Calculated properties

r2SCAN+rVV10 predicts that monoclinic (P21/c) Hf0.5Zr0.5O2 with Be on 3.12% of the cation sites and compensating vacancies on 1.56% of the O sites (clamped to the polar phase's (111) plane at 0% biaxial strain, in its own lowest orientation, one quasi-random Zr16Hf15BeO63 cell) (remark: not checked against measurements; the monoclinic phase is strongly distorted) has a pseudocubic lattice parameter, shortest axis of 5.086 Å, an intermediate axis length of the pseudocubic unit cell of 5.162 Å and a largest pseudocubic lattice parameter of 5.369 Å.
DFT-LDA predicts that Si-doped m-HfO2 (P21/c), 3.12 cat% Si (fully relaxed, single Hf31SiO64 SQS) (remark: not checked against measurements) has a pseudocubic lattice parameter, shortest axis of 5.036 Å, an intermediate axis length of the pseudocubic unit cell of 5.111 Å and a largest pseudocubic lattice parameter of 5.227 Å.
GGA-PBEsol predicts that Cd-doped antipolar orthorhombic Pbca HfO2 with 6.25% Cd on the cation sites and 3.12% charge-compensating O vacancies on the O sites (fully relaxed, single Hf30Cd2O62 SQS) (remark: not checked against measurements) has a pseudocubic lattice parameter, shortest axis of 4.986 Å, an intermediate axis length of the pseudocubic unit cell of 5.082 Å and a largest pseudocubic lattice parameter of 5.229 Å.
DFT-LDA gives monoclinic (P21/c) Hf0.5Zr0.5O2 where Al and Ga occupy 3.12% and 3.12% of the cation sites and compensating vacancies occupy 1.56% of the O sites (fully relaxed, single Hf15Zr15AlGaO63 SQS) (remark: not checked against measurements) a pseudocubic lattice parameter, shortest axis of 5.064 Å, an intermediate axis length of the pseudocubic unit cell of 5.123 Å and a largest pseudocubic lattice parameter of 5.232 Å.
GGA-PBEsol gives P21/c ZrO2 with 6.25% of the cations replaced by La, charge-balanced by O vacancies at 1.56% site concentration (in-plane lattice fixed to the polar phase's (001) plane at -2% biaxial strain, most stable orientation of this phase, one Zr30La2O63 special quasirandom structure) (remark: not checked against measurements) a pseudocubic lattice parameter, shortest axis of 4.975 Å, an intermediate axis length of the pseudocubic unit cell of 5.179 Å and a largest pseudocubic lattice parameter of 5.379 Å.
DFT-LDA gives tetragonal (P42/nmc) ZrO2 with Ta on 12.5% of the cation sites and N on 6.25% of the anion sites (stress-free, one quasi-random Zr28Ta4O60N4 cell) (remark: not checked against measurements) a pseudocubic lattice parameter, shortest axis of 5.024 Å, an intermediate axis length of the pseudocubic unit cell of 5.028 Å and a largest pseudocubic lattice parameter of 5.130 Å.
HSE predicts that monoclinic (P21/c) ZrO2 with Ga on 12.5% of the cation sites and Ta on 12.5% of the cation sites (stress-free, one quasi-random Zr24Ga4Ta4O64 cell) (remark: not checked against measurements) has a pseudocubic lattice parameter, shortest axis of 5.096 Å, an intermediate axis length of the pseudocubic unit cell of 5.106 Å and a largest pseudocubic lattice parameter of 5.325 Å.
r2SCAN+rVV10 predicts that tetragonal (P42/nmc) HfO2 doped with 6.25 at.% Si (cation basis) (in-plane lattice fixed to the polar phase's (111) plane at -1% biaxial strain, most stable orientation of this phase, one Hf30Si2O64 special quasirandom structure) (remark: not checked against measurements; the tetragonal cell is distorted, and is tetragonal only on average) has a pseudocubic lattice parameter, shortest axis of 5.037 Å, an intermediate axis length of the pseudocubic unit cell of 5.071 Å and a largest pseudocubic lattice parameter of 5.201 Å.
DFT-LDA predicts that ZrO2 in the tetragonal P42/nmc phase (film constrained in plane to the (101) net of the polar phase, biaxially strained by -1%, in its own energetically favored orientation) (remark: not checked against measurements) has a pseudocubic lattice parameter, shortest axis of 4.966 Å, an intermediate axis length of the pseudocubic unit cell of 5.046 Å and a largest pseudocubic lattice parameter of 5.121 Å.
GGA-PBEsol predicts that P42/nmc tetragonal HfO2, Y on 12.5% of cation sites, compensating O vacancies on 3.12% of O sites (in-plane lattice fixed to the polar phase's (001) plane at 0% biaxial strain, most stable orientation of this phase, one Hf28Y4O62 special quasirandom structure) (remark: not checked against measurements; the tetragonal cell is distorted, and is tetragonal only on average) has a pseudocubic lattice parameter, shortest axis of 5.055 Å, an intermediate axis length of the pseudocubic unit cell of 5.098 Å and a largest pseudocubic lattice parameter of 5.239 Å.
r2SCAN+rVV10 predicts that P21/c ZrO2 with 12.5% of the cations replaced by Y, charge-balanced by O vacancies at 3.12% site concentration (in-plane lattice fixed to the polar phase's (001) plane at +2% biaxial strain, most stable orientation of this phase, one Zr28Y4O62 special quasirandom structure) (remark: not checked against measurements) has a pseudocubic lattice parameter, shortest axis of 5.182 Å, an intermediate axis length of the pseudocubic unit cell of 5.203 Å and a largest pseudocubic lattice parameter of 5.388 Å.
DFT-LDA gives P42/nmc tetragonal Hf0.5Zr0.5O2, Gd on 6.25% of cation sites, compensating O vacancies on 1.56% of O sites (in-plane lattice fixed to the polar phase's (111) plane at +1% biaxial strain, most stable orientation of this phase, one Hf15Zr15Gd2O63 special quasirandom structure) (remark: not checked against measurements; the tetragonal cell is distorted, and is tetragonal only on average) a pseudocubic lattice parameter, shortest axis of 5.064 Å, an intermediate axis length of the pseudocubic unit cell of 5.070 Å and a largest pseudocubic lattice parameter of 5.138 Å.
r2SCAN+rVV10 predicts that antipolar orthorhombic (Pbca) HfO2 with Al on 12.5% of the cation sites and compensating vacancies on 3.12% of the O sites, with the dopants clustered on neighbouring sites (relaxed lattice, Hf28Al4O62 simulation cell) (remark: not checked against measurements) has a pseudocubic lattice parameter, shortest axis of 4.948 Å, an intermediate axis length of the pseudocubic unit cell of 4.983 Å and a largest pseudocubic lattice parameter of 5.186 Å.
GGA-PBEsol predicts that HfO2 in the antipolar orthorhombic phase, space group Pbca (No. 61) (film constrained in plane to the (011) net of the polar phase, biaxially strained by +2%, in its own energetically favored orientation) (remark: not checked against measurements) has a pseudocubic lattice parameter, shortest axis of 4.995 Å, an intermediate axis length of the pseudocubic unit cell of 5.064 Å and a largest pseudocubic lattice parameter of 5.333 Å.
GGA-PBEsol predicts that tetragonal (P42/nmc) HfO2 doped with 6.25 at.% Si (cation basis) (fully relaxed, single Hf30Si2O64 SQS) (remark: not checked against measurements; the tetragonal cell is distorted, and is tetragonal only on average) has a pseudocubic lattice parameter, shortest axis of 5.025 Å, an intermediate axis length of the pseudocubic unit cell of 5.043 Å and a largest pseudocubic lattice parameter of 5.180 Å.
GGA-PBEsol gives non-polar orthorhombic (Pbcn) ZrO2 with Sc on 6.25% of the cation sites and Ta on 6.25% of the cation sites (stress-free, one quasi-random Zr28Sc2Ta2O64 cell) (remark: not checked against measurements) a pseudocubic lattice parameter, shortest axis of 4.959 Å, an intermediate axis length of the pseudocubic unit cell of 5.190 Å and a largest pseudocubic lattice parameter of 5.676 Å.
GGA-PBEsol predicts that Si-doped m-ZrO2 (P21/c), 6.25 cat% Si (fully relaxed, single Zr30Si2O64 SQS) (remark: not checked against measurements) has a pseudocubic lattice parameter, shortest axis of 5.142 Å, an intermediate axis length of the pseudocubic unit cell of 5.159 Å and a largest pseudocubic lattice parameter of 5.345 Å.
r2SCAN+rVV10 predicts that Hf0.5Zr0.5O2 in the tetragonal P42/nmc phase (in-plane lattice fixed to the polar phase's (101) plane at -3% biaxial strain, most stable orientation of this phase, one Hf16Zr16O64 special quasirandom structure) (remark: not checked against measurements) has a pseudocubic lattice parameter, shortest axis of 4.889 Å, an intermediate axis length of the pseudocubic unit cell of 5.104 Å and a largest pseudocubic lattice parameter of 5.221 Å.
r2SCAN+rVV10 predicts that polar orthorhombic (Pca21) HfO2 with Al on 6.25% of the cation sites and compensating vacancies on 1.56% of the O sites (clamped to the polar phase's (111) plane at +1% biaxial strain, in its own lowest orientation, one quasi-random Hf30Al2O63 cell) (remark: not checked against measurements) has a pseudocubic lattice parameter, shortest axis of 5.010 Å, an intermediate axis length of the pseudocubic unit cell of 5.041 Å and a largest pseudocubic lattice parameter of 5.253 Å.
DFT-LDA predicts that P42/nmc tetragonal HfO2, Nd on 6.25% of cation sites, compensating O vacancies on 1.56% of O sites (in-plane lattice fixed to the polar phase's (111) plane at +2% biaxial strain, most stable orientation of this phase, one Hf30Nd2O63 special quasirandom structure) (remark: not checked against measurements; the tetragonal cell is distorted, and is tetragonal only on average) has a pseudocubic lattice parameter, shortest axis of 5.066 Å, an intermediate axis length of the pseudocubic unit cell of 5.110 Å and a largest pseudocubic lattice parameter of 5.128 Å.
r²SCAN predicts that In,Nb co-doped antipolar orthorhombic Pbca ZrO2 with 3.12% In and 3.12% Nb on the cation sites (fully relaxed, single Zr30InNbO64 SQS) (remark: not checked against measurements) has a pseudocubic lattice parameter, shortest axis of 5.041 Å, an intermediate axis length of the pseudocubic unit cell of 5.097 Å and a largest pseudocubic lattice parameter of 5.266 Å.
GGA-PBEsol gives monoclinic (P21/c) ZrO2 with Ce on 6.25% of the cation sites, with the dopants filling adjacent cation planes in turn, normal to the polar phase's c axis (stress-free, Zr30Ce2O64 cell) a pseudocubic lattice parameter, shortest axis of 5.156 Å, an intermediate axis length of the pseudocubic unit cell of 5.229 Å and a largest pseudocubic lattice parameter of 5.324 Å.
r2SCAN+rVV10 predicts that P42/nmc tetragonal HfO2, Y on 6.25% of cation sites, compensating O vacancies on 1.56% of O sites (in-plane lattice fixed to the polar phase's (111) plane at -1% biaxial strain, most stable orientation of this phase, one Hf30Y2O63 special quasirandom structure) (remark: not checked against measurements; the tetragonal cell is distorted, and is tetragonal only on average) has a pseudocubic lattice parameter, shortest axis of 5.075 Å, an intermediate axis length of the pseudocubic unit cell of 5.081 Å and a largest pseudocubic lattice parameter of 5.136 Å.
GGA-PBEsol predicts that monoclinic (P21/c) HfO2 with In on 12.5% of the cation sites and Ta on 12.5% of the cation sites (stress-free, one quasi-random Hf24In4Ta4O64 cell) (remark: not checked against measurements) has a pseudocubic lattice parameter, shortest axis of 5.095 Å, an intermediate axis length of the pseudocubic unit cell of 5.170 Å and a largest pseudocubic lattice parameter of 5.272 Å.
HSE predicts that P42/nmc tetragonal HfO2, Bi on 12.5% of cation sites, compensating O vacancies on 3.12% of O sites (fully relaxed, single Hf28Bi4O62 SQS) (remark: not checked against measurements; the tetragonal cell is distorted, and is tetragonal only on average) has a pseudocubic lattice parameter, shortest axis of 5.124 Å, an intermediate axis length of the pseudocubic unit cell of 5.127 Å and a largest pseudocubic lattice parameter of 5.212 Å.
DFT-LDA gives orthorhombic antipolar Hf0.5Zr0.5O2 (space group No. 61, Pbca) containing cerium on 6.25% of its cation sites (in-plane lattice fixed to the polar phase's (111) plane at +1% biaxial strain, most stable orientation of this phase, one Hf15Zr15Ce2O64 special quasirandom structure) (remark: not checked against measurements) a pseudocubic lattice parameter, shortest axis of 5.032 Å, an intermediate axis length of the pseudocubic unit cell of 5.058 Å and a largest pseudocubic lattice parameter of 5.228 Å.
GGA-PBEsol gives (La, Nb)-codoped t-ZrO2 (P42/nmc) with dopants on 12.5% and 12.5% of cation sites, respectively (fully relaxed, single Zr24La4Nb4O64 SQS) (remark: not checked against measurements) a pseudocubic lattice parameter, shortest axis of 5.147 Å, an intermediate axis length of the pseudocubic unit cell of 5.159 Å and a largest pseudocubic lattice parameter of 5.218 Å.
r2SCAN+rVV10 gives antipolar orthorhombic (Pbca) Hf0.5Zr0.5O2 with Ga on 6.25% of the cation sites and compensating vacancies on 1.56% of the O sites (clamped to the polar phase's (111) plane at -1% biaxial strain, in its own lowest orientation, one quasi-random Hf15Zr15Ga2O63 cell) (remark: not checked against measurements) a pseudocubic lattice parameter, shortest axis of 4.986 Å, an intermediate axis length of the pseudocubic unit cell of 5.043 Å and a largest pseudocubic lattice parameter of 5.205 Å.
r²SCAN gives monoclinic (P21/c) ZrO2 with Ga on 3.12% of cation sites and F on 1.56% of anion sites (fully relaxed, single Zr31GaO63F SQS) (remark: not checked against measurements) a pseudocubic lattice parameter, shortest axis of 5.153 Å, an intermediate axis length of the pseudocubic unit cell of 5.207 Å and a largest pseudocubic lattice parameter of 5.344 Å.
r²SCAN predicts that P21/c ZrO2 with 18.8% of the cations replaced by Sc, charge-balanced by O vacancies at 4.69% site concentration (fully relaxed, single Zr26Sc6O61 SQS) (remark: not checked against measurements) has a pseudocubic lattice parameter, shortest axis of 5.170 Å, an intermediate axis length of the pseudocubic unit cell of 5.194 Å and a largest pseudocubic lattice parameter of 5.308 Å.
DFT-LDA predicts that tetragonal (P42/nmc) Hf0.5Zr0.5O2 with Ce on 12.5% of the cation sites (clamped to the polar phase's (111) plane at -2% biaxial strain, in its own lowest orientation, one quasi-random Hf14Zr14Ce4O64 cell) (remark: not checked against measurements) has a pseudocubic lattice parameter, shortest axis of 5.043 Å, an intermediate axis length of the pseudocubic unit cell of 5.056 Å and a largest pseudocubic lattice parameter of 5.125 Å.
GGA-PBEsol gives Ce-doped m-HfO2 (P21/c), 6.25 cat% Ce (in-plane lattice fixed to the polar phase's (001) plane at -3% biaxial strain, most stable orientation of this phase, one Hf30Ce2O64 special quasirandom structure) (remark: not checked against measurements) a pseudocubic lattice parameter, shortest axis of 4.894 Å, an intermediate axis length of the pseudocubic unit cell of 5.090 Å and a largest pseudocubic lattice parameter of 5.427 Å.